DFT results

| Compound | Space group | Method | Bulk modulus [GPa] |
|---|---|---|---|
| SnPb3Ge4 | Amm2 | PET-MAD-S 1.6 (machine-learned potential) | 46 |
| In4Ga2P3Sb2As | Cm | MACE-MPA-0 (machine-learned potential) | 55 |